Calculated properties

At the r2SCAN level, cementite-type CCo3 shows a rms displacement along one axis at 0 K (Co) of 0.039 Å and a rms displacement along one axis at 0 K (C) of 0.060 Å. At the r²SCAN+rVV10 level, In2TeS4 [I4/m] shows a rms displacement along one axis at 0 K (In) of 0.045 Å, a rms displacement along one axis at 0 K (Te) of 0.042 Å and a rms displacement along one axis at 0 K (S) of 0.055 Å. At the r2SCAN level, Ba2O6Sc2Sr [I4/mmm] shows a rms displacement along one axis at 0 K (Ba) of 0.037 Å, a rms displacement along one axis at 0 K (Sr) of 0.038 Å, a rms displacement along one axis at 0 K (Sc) of 0.039 Å and a rms displacement along one axis at 0 K (O) of 0.063 Å. At the r2SCAN level, Nb2O12Y5 [C2/m] shows a rms displacement along one axis at 0 K (Y) of 0.035 Å, a rms displacement along one axis at 0 K (Nb) of 0.034 Å and a rms displacement along one axis at 0 K (O) of 0.055 Å. According to r²SCAN+U, MgMo2O10P2 [P-1] has a rms displacement along one axis at 0 K (Mg) of 0.051 Å, a rms displacement along one axis at 0 K (Mo) of 0.032 Å, a rms displacement along one axis at 0 K (P) of 0.038 Å and a rms displacement along one axis at 0 K (O) of 0.057 Å. According to r2SCAN, BiCuNiS3 [P212121] has a rms displacement along one axis at 0 K (Bi) of 0.037 Å, a rms displacement along one axis at 0 K (Cu) of 0.051 Å, a rms displacement along one axis at 0 K (Ni) of 0.044 Å and a rms displacement along one axis at 0 K (S) of 0.050 Å. According to r2SCAN, InOTi3 [Cmcm] has a rms displacement along one axis at 0 K (Ti) of 0.042 Å, a rms displacement along one axis at 0 K (In) of 0.035 Å and a rms displacement along one axis at 0 K (O) of 0.053 Å. According to r²SCAN+rVV10, Ba4Fe2I5S4 [I4/m] has a rms displacement along one axis at 0 K (Ba) of 0.043 Å, a rms displacement along one axis at 0 K (Fe) of 0.045 Å, a rms displacement along one axis at 0 K (S) of 0.054 Å and a rms displacement along one axis at 0 K (I) of 0.047 Å.